When perovskite CaTiO₃ with 2 Ca replaced by La and 2 Ti by Sc in a supercell of 8 formula units (single quasirandom supercell with P1 symmetry at zero stress, pseudocubic axes a, b, c from shortest to longest) is calculated with DFT-LDA (remark: the same calculation in r2SCAN+rVV10 missed its lab check; the perovskite cell's tilts and polarity may come from its cation order; functionals disagree on how polar it is; the cell is polar, so this may be a frozen ferroelectric's response), the soft TO mode frequency for E ∥ a is 34 cm⁻¹, the soft TO mode frequency for E ∥ b is 117 cm⁻¹, the soft-mode frequency ωs in the c direction is 84 cm⁻¹, the relative weight of the soft mode in the phonon part of the permittivity (E ∥ a) is 0.79, the relative weight of the soft mode in the phonon part of the permittivity (E ∥ b) is 0.12 and the Δε_soft/ε_ion along c is 0.47. When the rock-salt phase of MgO (I4/mmm phase, (001) film, biaxial strain of +2%, a ≤ b in pseudocubic notation) is calculated with DFT-LDA (remark: the same calculation in r2SCAN+rVV10 missed its lab check; r2SCAN+rVV10 missed a lab check of how strain shifts anatase's soft mode), the soft TO mode frequency for E ∥ a is 349 cm⁻¹, the soft TO mode frequency for E ∥ b is 349 cm⁻¹, the soft-mode frequency ωs in the c direction is 458 cm⁻¹, the relative weight of the soft mode in the phonon part of the permittivity (E ∥ a) is 1, the relative weight of the soft mode in the phonon part of the permittivity (E ∥ b) is 1 and the Δε_soft/ε_ion along c is 1. We ran DFT-LDA on rutile TiO₂–GeO₂ with (001) superlattice ordering (alternating 3 and 3 cation planes, zero stress, space group Amm2, ideal rutile axes with a ≤ b) (remark: the same calculation in r2SCAN+rVV10 missed its lab check; the cell is polar, so this may be a frozen ferroelectric's response; undoped rutile TiO2 comes out much too soft) and found that its soft TO mode frequency for E ∥ a is 119 cm⁻¹, its soft TO mode frequency for E ∥ b is 119 cm⁻¹, its soft-mode frequency ωs in the c direction is 387 cm⁻¹, its relative weight of the soft mode in the phonon part of the permittivity (E ∥ a) is 0.25, its relative weight of the soft mode in the phonon part of the permittivity (E ∥ b) is 0.25 and its Δε_soft/ε_ion along c is 0.82. When perovskite SrTiO3 ((110) film at -0.5% biaxial strain, space group Cm, pseudocubic axes a ≤ b) is calculated with r²SCAN+rVV10 (remark: this method missed its lab check; functionals disagree on whether it's polar; the cell is polar, so this may be a frozen ferroelectric's response; its symmetry isn't settled; r2SCAN+rVV10 missed a lab check of how strain shifts anatase's soft mode; omits the quantum motion that keeps real SrTiO3 non-polar), the soft TO mode frequency for E ∥ a is 26 cm⁻¹, the soft TO mode frequency for E ∥ b is 26 cm⁻¹, the soft-mode frequency ωs in the c direction is 57 cm⁻¹, the relative weight of the soft mode in the phonon part of the permittivity (E ∥ a) is 0.50, the relative weight of the soft mode in the phonon part of the permittivity (E ∥ b) is 0.42 and the Δε_soft/ε_ion along c is 0.98. We ran GGA-PBEsol on Lu-doped, O-deficient anatase TiO₂ (2 Lu_Ti + 1 V_O in 16 f.u.) (energetically preferred among sampled configurations, mechanically free, P1 structure, axes a ≤ b of the anatase parent cell) (remark: the same calculation in r2SCAN+rVV10 missed its lab check; functionals disagree on whether it's polar; the cell is polar, so this may be a frozen ferroelectric's response) and found that its soft TO mode frequency for E ∥ a is 53 cm⁻¹, its soft TO mode frequency for E ∥ b is 91 cm⁻¹, its soft-mode frequency ωs in the c direction is 306 cm⁻¹, its relative weight of the soft mode in the phonon part of the permittivity (E ∥ a) is 0.11, its relative weight of the soft mode in the phonon part of the permittivity (E ∥ b) is 0.14 and its Δε_soft/ε_ion along c is 0.12. When a TiO₂/HfO₂ superlattice (anatase structure, (100) orientation) (1 and 1 cation planes in turn, stress-free, space group P21/m, the ideal anatase cell's axes) is calculated with GGA-PBEsol (remark: the same calculation in r2SCAN+rVV10 missed its lab check), the soft TO mode frequency for E ∥ a is 149 cm⁻¹, the soft TO mode frequency for E ∥ b is 45 cm⁻¹, the soft-mode frequency ωs in the c direction is 293 cm⁻¹, the relative weight of the soft mode in the phonon part of the permittivity (E ∥ a) is 0.11, the relative weight of the soft mode in the phonon part of the permittivity (E ∥ b) is 0.29 and the Δε_soft/ε_ion along c is 0.11. When perovskite CaTiO₃ with 2 substitutional N_O and 1 V_O in 8 formula units (zero-stress geometry in P1, lowest-energy atomic arrangement found, axes chosen so that apc ≤ bpc ≤ cpc) is calculated with DFT-LDA (remark: the same calculation in r2SCAN+rVV10 missed its lab check; the cell is polar, so this may be a frozen ferroelectric's response), the soft TO mode frequency for E ∥ a is 109 cm⁻¹, the soft TO mode frequency for E ∥ b is 139 cm⁻¹, the soft-mode frequency ωs in the c direction is 73 cm⁻¹, the relative weight of the soft mode in the phonon part of the permittivity (E ∥ a) is 0.32, the relative weight of the soft mode in the phonon part of the permittivity (E ∥ b) is 0.12 and the Δε_soft/ε_ion along c is 0.65. When rutile TiO2 with 1 Ge for Ti in 8 formula units ((101) film clamped to the lattice of MoO2, space group P1, the ideal rutile cell's axes) is calculated with r²SCAN+rVV10 (remark: this method missed its lab check; the cell is polar, so this may be a frozen ferroelectric's response; r2SCAN+rVV10 missed a lab check of how strain shifts anatase's soft mode; undoped rutile TiO2 comes out much too soft), the soft TO mode frequency for E ∥ a is 57 cm⁻¹, the soft TO mode frequency for E ∥ b is 100 cm⁻¹, the soft-mode frequency ωs in the c direction is 110 cm⁻¹, the relative weight of the soft mode in the phonon part of the permittivity (E ∥ a) is 0.19, the relative weight of the soft mode in the phonon part of the permittivity (E ∥ b) is 0.47 and the Δε_soft/ε_ion along c is 0.40. When (Al, F) co-doped rutile TiO₂ with 2 Al replacing Ti and 2 F replacing O in 8 formula units (most stable configuration found, cell and ions fully relaxed, Cm symmetry, ideal rutile axes (a ≤ b)) is calculated with DFT-LDA (remark: the same calculation in r2SCAN+rVV10 missed its lab check; undoped rutile TiO2 comes out much too soft), the soft TO mode frequency for E ∥ a is 93 cm⁻¹, the soft TO mode frequency for E ∥ b is 93 cm⁻¹, the soft-mode frequency ωs in the c direction is 152 cm⁻¹, the relative weight of the soft mode in the phonon part of the permittivity (E ∥ a) is 0.25, the relative weight of the soft mode in the phonon part of the permittivity (E ∥ b) is 0.25 and the Δε_soft/ε_ion along c is 0.49. When Te-substituted anatase TiO₂ (2 Te on Ti sites per 8 formula units) (one special quasirandom structure, stress-free, space group P1̄, axes of the ideal anatase cell ordered a ≤ b) is calculated with GGA-PBEsol (remark: the same calculation in r2SCAN+rVV10 missed its lab check), the soft TO mode frequency for E ∥ a is 62 cm⁻¹, the soft TO mode frequency for E ∥ b is 113 cm⁻¹, the soft-mode frequency ωs in the c direction is 113 cm⁻¹, the relative weight of the soft mode in the phonon part of the permittivity (E ∥ a) is 0.10, the relative weight of the soft mode in the phonon part of the permittivity (E ∥ b) is 0.24 and the Δε_soft/ε_ion along c is 0.46. When anatase-phase TiO₂ with 1 Ti replaced by P and 1 O replaced by N in a cell of 8 formula units (energetically preferred among sampled configurations, mechanically free, P1 structure, axes a ≤ b of the anatase parent cell) is calculated with r²SCAN+rVV10 (remark: this method missed its lab check; the cell is polar, so this may be a frozen ferroelectric's response), the soft TO mode frequency for E ∥ a is 134 cm⁻¹, the soft TO mode frequency for E ∥ b is 101 cm⁻¹, the soft-mode frequency ωs in the c direction is 324 cm⁻¹, the relative weight of the soft mode in the phonon part of the permittivity (E ∥ a) is 0.16, the relative weight of the soft mode in the phonon part of the permittivity (E ∥ b) is 0.13 and the Δε_soft/ε_ion along c is 0.17. When PbTiO₃ with the perovskite structure (P4mm phase, (001) film, biaxial strain of -3%, a ≤ b in pseudocubic notation) is calculated with DFT-LDA (remark: the same calculation in r2SCAN+rVV10 missed its lab check; functionals give different forms of the perovskite cell; the cell is polar, so this may be a frozen ferroelectric's response; r2SCAN+rVV10 missed a lab check of how strain shifts anatase's soft mode), the soft TO mode frequency for E ∥ a is 98 cm⁻¹, the soft TO mode frequency for E ∥ b is 98 cm⁻¹, the soft-mode frequency ωs in the c direction is 158 cm⁻¹, the relative weight of the soft mode in the phonon part of the permittivity (E ∥ a) is 0.56, the relative weight of the soft mode in the phonon part of the permittivity (E ∥ b) is 0.56 and the Δε_soft/ε_ion along c is 0.59. When perovskite-phase SrTiO₃ with Ba occupying 6 of the Sr sites in 8 formula units (one fully relaxed SQS supercell, Cm symmetry, apc ≤ bpc ≤ cpc) is calculated with r²SCAN+rVV10 (remark: this method missed its lab check; the cell is polar, so this may be a frozen ferroelectric's response; omits the quantum motion that keeps real SrTiO3 non-polar), the soft TO mode frequency for E ∥ a is 163 cm⁻¹, the soft TO mode frequency for E ∥ b is 165 cm⁻¹, the soft-mode frequency ωs in the c direction is 165 cm⁻¹, the relative weight of the soft mode in the phonon part of the permittivity (E ∥ a) is 0.44, the relative weight of the soft mode in the phonon part of the permittivity (E ∥ b) is 0.18 and the Δε_soft/ε_ion along c is 0.18. We ran r²SCAN+rVV10 on perovskite-phase SrTiO₃ with Ca occupying 5 of the Sr sites in 8 formula units (one special quasirandom structure relaxed to zero stress, space group Pm, pseudocubic a ≤ b ≤ c) (remark: this method missed its lab check; the perovskite cell's tilts and polarity may come from its cation order; the cell is polar, so this may be a frozen ferroelectric's response; omits the quantum motion that keeps real SrTiO3 non-polar) and found that its soft TO mode frequency for E ∥ a is 82 cm⁻¹, its soft TO mode frequency for E ∥ b is 82 cm⁻¹, its soft-mode frequency ωs in the c direction is 101 cm⁻¹, its relative weight of the soft mode in the phonon part of the permittivity (E ∥ a) is 0.92, its relative weight of the soft mode in the phonon part of the permittivity (E ∥ b) is 0.25 and its Δε_soft/ε_ion along c is 0.15. We ran DFT-LDA on a perovskite (SrTiO₃)_8 cell with Y occupying 1 and Nb occupying 1 of the Ti positions (zero-stress geometry in P1, lowest-energy atomic arrangement found, axes chosen so that apc ≤ bpc ≤ cpc) (remark: the same calculation in r2SCAN+rVV10 missed its lab check; the cell is polar, so this may be a frozen ferroelectric's response; omits the quantum motion that keeps real SrTiO3 non-polar) and found that its soft TO mode frequency for E ∥ a is 160 cm⁻¹, its soft TO mode frequency for E ∥ b is 57 cm⁻¹, its soft-mode frequency ωs in the c direction is 57 cm⁻¹, its relative weight of the soft mode in the phonon part of the permittivity (E ∥ a) is 0.10, its relative weight of the soft mode in the phonon part of the permittivity (E ∥ b) is 0.13 and its Δε_soft/ε_ion along c is 0.10. When perovskite CaTiO3 with 1 Y for Ti and 1 F for O in 8 formula units (lowest arrangement found, stress-free, space group P1, pseudocubic axes a ≤ b ≤ c) is calculated with r²SCAN+rVV10 (remark: this method missed its lab check; the cell is polar, so this may be a frozen ferroelectric's response), the soft TO mode frequency for E ∥ a is 94 cm⁻¹, the soft TO mode frequency for E ∥ b is 102 cm⁻¹, the soft-mode frequency ωs in the c direction is 97 cm⁻¹, the relative weight of the soft mode in the phonon part of the permittivity (E ∥ a) is 0.10, the relative weight of the soft mode in the phonon part of the permittivity (E ∥ b) is 0.14 and the Δε_soft/ε_ion along c is 0.20.